First-principles data

strontium magnesium indium germanide (SrMg2InGe) [I4mm]
functional: r2SCAN+rVV10
density of states within about 0.2 eV of the Fermi level: 0.243 states/eV per atom